First-principles data

Formula; System; Functional; Remark; Change in the cell's outward dipole (at the transition state, from the surface before the step) [e Å]; Hirshfeld charge of the reacting Ge atom (at the transition state) [e]; Hirshfeld charge of the reacting C atom (at the transition state) [e]; Hirshfeld charge of the reacting F atom (at the transition state) [e]; Change in the cell's outward dipole (after the step, with any gaseous product gone, from the surface before the step) [e Å]
H-covered Si0.5Ge0.5(100) surface (2×1, 1 H on each dimer atom); etch step (*Ge)2(*SiH)Ge• + CH3F(g) → (*Ge)2(*SiH)GeF + CH3(g) (the dangling bond taking F from CH3F), 1.22 nm² surface cell; r2SCAN+rVV10; one random arrangement of the alloy; 0.22; 0.11; -0.03; -0.17; -0.21